Ge(111) whose outermost Ge atoms each hold one H, reaction Ge-H* + Si2Cl6 → Ge-Si(SiCl3)Cl2* + HCl (ligand exchange on a hydrogen-ended surface; SiCl3 = trichlorosilyl), cell cross-section 1.25 nm² parallel to the surface / rev-vdW-DF2//r2SCAN+rVV10 (remark: not checked against measurements) / binding energy before reaction (negative if bound) -0.32 eV / E$_{rxn}$ (separated products vs. separated reactants) 0.30 eV / ΔE$_{rxn}$ from the separated reactants to the adsorbed products, prior to desorption 0.11 eV / desorption energy of the volatile product 0.19 eV
B$_{2}$Ti [P6/mmm], (0001) cleavage, AlB$_{2}$-type, cleaved between atomic layers 1.61 Å apart to give Ti- and B-terminated surfaces / r2SCAN (remark: r2SCAN probably overstates the clean faces' magnetism) / maximum local magnetic moment at a rigid opening of 1.9 Å 0.43 μB / maximum local magnetic moment at a rigid opening of 2.6 Å 0.62 μB / maximum local magnetic moment at a rigid opening of 3.6 Å 0.62 μB / maximum atomic moment m$_{max}$ in the large-separation limit of rigid cleavage 0.59 μB
wurtzite BeO, Au substitutional on Be / HSE06 / zero-phonon line for electron capture in charge state 0 6.19 eV / lattice relaxation energy for electron capture by the 0 charge state 1.25 eV / average vibrational quantum for electron capture by a centre of charge 0 95 meV / lower bound on the Huang–Rhys factor S for electron capture in charge state 0 13.1 / classical energy barrier to non-radiative electron capture by the defect in charge state 0 4.91 eV / luminescence band maximum for radiative capture of an electron by the defect with charge 0 4.95 eV
bilayer of HfSSe (Se-Hf-S from the bottom) on GaSe midway between AbbA BaC and AbbA CbA stacking, stacking listed bottom to top, anions in uppercase, layers strained to a common in-plane lattice constant / optB86b-vdW (remark: not checked against measurements) / change in electrostatic potential from the bottom vacuum to the top vacuum -13.0 mV
bare In$_{0.5}$Ga$_{0.5}$As (110) substrate, O atom (bonded to C, and to Ga of the surface) of intact adsorbed acetic acid, at a coverage of 0.69/nm² / r2SCAN+rVV10 (remark: the alloy is an ordered stand-in) / internuclear distance of the oxygen-carbon bond 1.24 Å / adsorbate–surface O–Ga bond length 2.04 Å / height above the topmost non-hydrogen atom of the adsorbate-free surface 0.9 Å
amorphous In-Zn-O with In:Zn = 2:1, In atom (bonded to 5 O; 3.64 Å from the defect) at interstitial H (charge +1; as a hydroxyl; nearest metals Zn at 2.3 Å, In at 2.6 Å, In at 2.7 Å, In at 2.8 Å and In at 3.0 Å) / r2SCAN (remark: not checked against measurements; a learned potential made the glass; without the cell's charged background, about 0.2 eV higher per unit of positive charge; with the core hole its sign may differ) / In 1s XPS binding energy shift (initial-state approximation) referenced to the mean of all In sites in the defect-free film 0.29 eV / change in the atom's initial-state In 1s binding energy on introducing the defect 0.28 eV
amorphous In-Zn oxide (In:Zn = 1:2), Zn atom (bonded to 4 O; 3.44 Å from the defect) at interstitial H (charge -1; as a hydroxyl; nearest metals In at 2.4 Å, Zn at 2.5 Å, Zn at 2.5 Å, In at 2.6 Å and Zn at 3.4 Å) / r2SCAN (remark: not checked against measurements; a learned potential made the glass; it may ionize in a larger cell; metals trap two of the electrons, and in HSE06 such forms are almost never as stable as charge +1; without the cell's charged background, about 0.2 eV higher per unit of positive charge; with the core hole its sign may differ) / Zn 1s XPS binding energy shift (initial-state approximation) referenced to the mean of all Zn sites in the defect-free film -0.08 eV / change in the atom's initial-state Zn 1s binding energy on introducing the defect 0.05 eV
diamond cubic Si [Fd-3m], As on Si's site next to Pt on Si's site, net spin 0 μB at charge +1 and 1 μB at charge 0 / r2SCAN (remark: from an extrapolated curve; such barriers missed their lab check, and real ones can be far lower) / classical electron capture barrier at charge +1 from the configuration coordinate diagram 0.57 eV / height of the crossing point above the initial-state minimum in the configuration coordinate diagram, hole capture at q = 0 0.22 eV
reaction Ti(N(CH3)2)Cl* → TiCl* + N(CH3)2* on N/Ti-terminated TiN(100) / harmonic transition-state theory on rev-vdW-DF2 (remark: this method missed its lab check on barriers; an earlier saddle may be higher) / decadic logarithm of the forward rate coefficient in s⁻¹ at 200 °C -5.7 / decadic logarithm of the forward rate coefficient in s⁻¹ at 300 °C -2.4 / decadic logarithm of the forward rate coefficient in s⁻¹ at 400 °C -0.1 / log10 of the reverse rate constant in s⁻¹ at 300 °C, per site at unit coverages 11.6
bare Ta(110), ordered monolayer of the thiol C11H22S (R-SH → RS* + ½ H2, R = undec-10-enyl), 4.35 molecules per nm², 1 per cell / r2SCAN+rVV10 on rev-vdW-DF2 geometries (remark: not checked against measurements) / reaction energy per molecule relative to the uncoated surface and gas-phase molecules (negative = favorable) -3.88 eV / work function of the bare surface 5.01 eV
In$_{2}$O$_{3}$ (amorphous), In atom (bonded to 5 O at 2.03 to 2.18 Å), defect-free, melt-quenched sample 6 / HSE06 on r2SCAN geometries (remark: such values missed their lab check, which had only other elements; a learned potential made the glass) / quadrupole coupling constant C_Q of ¹¹⁵In 96 MHz
the aqueous conversion of [Zn(NO3)3(H2O)3]⁻ (octahedral, singlet, ligand bound by 3 O) to [Zn(NO3)3(H2O)]⁻ (octahedral, singlet, ligand bound by 5 O), balanced by liquid water; ligand, in any protonation state: nitrate / PBE0-D3(BJ)/SMD//B3LYP-D4 with no outer waters (remark: not checked against measurements) / standard ΔG at 25 °C -6.0 kJ/mol